DFT results

1. magnetite (triiron tetraoxide) (space group Fd-3m, No. 227): r2SCAN+rVV10 DOS within ~0.4 eV of E_F 0.466 states/eV per atom, spin polarisation in the vicinity of the Fermi level -99.85 %, maximum atom-resolved spin moment 3.960 Bohr magnetons; vs observed: ordered moment = 3.6 μB (single crystal, for Fe, 298 K, B (octahedral) site, possibly 1.2% Ti, room temperature uncertain)
2. Sn4Se3S3 (space group P2/m): r2SCAN+D3(BJ) DOS within ~0.4 eV of E_F 0.359 states/eV per atom, highest Gamma-point phonon wavenumber of the calculated cell 268.7 cm-1, mixing energy relative to Sn2Se3 and Sn2S3 in the R-3m structure 7.635 meV per atom
3. ordered Co2Si0.5Ge0.5 (space group Imma, No. 74), keeping the Pd4SiGe lattice: DFT (r2SCAN) DOS within ~0.4 eV of E_F 0.888 states/eV per atom, spin polarisation in the vicinity of the Fermi level -43.49 %, maximum atom-resolved spin moment 1.961 Bohr magnetons
4. Cu2HgSnSeSTe2 (space group P1, No. 1): mBEEF DOS within ~0.4 eV of E_F 0.123 states/eV per atom
5. AlB2-type yttrium diboride: BEEF-vdW DOS within ~0.4 eV of E_F 0.337 states/eV per atom
6. MoWN (space group Pmmn, No. 59): hybrid DFT (HSE06) DOS within ~0.4 eV of E_F 0.264 states/eV per atom, highest Gamma-point phonon wavenumber of the calculated cell 614.0 cm-1, mixing energy relative to Mo2N and W2N in the Pmmn structure 3.704 meV per atom
7. Nb2MoS6 (space group Cm, No. 8): optB88-vdW DOS within ~0.4 eV of E_F 0.393 states/eV per atom
8. Ca8Zn3Ag (space group P422, No. 89): r2SCAN+SOC DOS within ~0.4 eV of E_F 0.778 states/eV per atom
9. Al2PN (space group P4/mmm, No. 123): DFT (r2SCAN) DOS within ~0.4 eV of E_F 0.145 states/eV per atom, highest Gamma-point phonon wavenumber of the calculated cell 552.7 cm-1
10. V3FeO6 (space group R3, No. 146): DFT (PBEsol) (remark: doubtful: it relaxed to a cell whose proportions differ from the given one's by over 8%) DOS within ~0.4 eV of E_F 0.517 states/eV per atom, spin polarisation in the vicinity of the Fermi level 68.72 %, shear modulus (VRH average) 80.32 GPa, VRH-averaged elastic modulus E 213.2 GPa, highest Gamma-point phonon wavenumber of the calculated cell 610.0 cm-1, maximum atom-resolved spin moment 3.091 Bohr magnetons
11. ordered MgAl1.5In1.5 (space group C222, No. 21): DFT (r2SCAN) DOS within ~0.4 eV of E_F 0.371 states/eV per atom, highest Gamma-point phonon wavenumber of the calculated cell 243.8 cm-1, mixing energy relative to MgIn3 and MgAl3 in the I4/mmm structure 77.76 meV per atom
12. Ir2Rh2Cu (space group Cm, No. 8): hybrid DFT (HSE06) DOS within ~0.4 eV of E_F 0.722 states/eV per atom, shear modulus (VRH average) 156.1 GPa, VRH-averaged elastic modulus E 398.4 GPa, highest Gamma-point phonon wavenumber of the calculated cell 230.9 cm-1, Hill-averaged Poisson ratio 0.276, isotropic aggregate V_P 5.577 km/s
13. La2CuAuZn4Sn2 (space group Amm2, No. 38): r2SCAN+D3(BJ) DOS within ~0.4 eV of E_F 0.381 states/eV per atom
14. FePt2Ni (space group Cmmm, No. 65): DFT (PBEsol) DOS within ~0.4 eV of E_F 0.962 states/eV per atom, spin polarisation in the vicinity of the Fermi level -50.59 %, maximum atom-resolved spin moment 3.177 Bohr magnetons
15. YLu3Zr2P6 (space group Amm2, No. 38), (010) biaxial strain, ε = +0.75%: hybrid DFT (HSE06) DOS within ~0.4 eV of E_F 0.220 states/eV per atom, strain energy 2.012 meV per atom, mean in-plane stress σ_∥ (positive = tensile) 2.082 GPa
16. La3SnP4 (space group Pm-3m, No. 221): DFT (PBEsol) (remark: doubtful) DOS within ~0.4 eV of E_F 0.366 states/eV per atom
17. CaCdSi (space group Cmcm): optB88-vdW DOS within ~0.4 eV of E_F 0.219 states/eV per atom
18. ordered Hf0.75Zr1.25S (space group Cm, No. 8): hybrid DFT (HSE06) DOS within ~0.4 eV of E_F 0.274 states/eV per atom, mixing energy relative to Zr2S and Hf2S in the P-3m1 structure 1.035 meV per atom
19. MoSi5C6 (space group P3m1, No. 156): DFT (LDA) DOS within ~0.4 eV of E_F 0.183 states/eV per atom
20. RuPtNiAl3 (space group P4mm, No. 99): PBEsol+SOC DOS within ~0.4 eV of E_F 0.325 states/eV per atom
21. Sc4HfTiIr6 (space group C2/m), -1% biaxial strain in the (100) plane: r2SCAN+SOC DOS within ~0.4 eV of E_F 0.470 states/eV per atom
22. CaNi2PtAl2 (space group Cmmm, No. 65): hybrid DFT (HSE06) DOS within ~0.4 eV of E_F 0.249 states/eV per atom, shear modulus (VRH average) 75.89 GPa, VRH-averaged elastic modulus E 188.4 GPa, highest Gamma-point phonon wavenumber of the calculated cell 374.5 cm-1, mixing energy relative to CaNi3Al2 and CaPt3Al2 in the P6/mmm structure -39.19 meV per atom, Hill-averaged Poisson ratio 0.242
23. Sc2ZrPdPt2 (space group C2/c, No. 15), (001) in-plane biaxial strain of +2%, no out-of-plane cell relaxation: hybrid DFT (HSE06) DOS within ~0.4 eV of E_F 0.390 states/eV per atom, strain energy 14.35 meV per atom, mean in-plane stress σ_∥ (positive = tensile) 5.836 GPa
24. tantalum(III) nitride (space group Pm-3m, No. 221): AM05 DOS within ~0.4 eV of E_F 0.656 states/eV per atom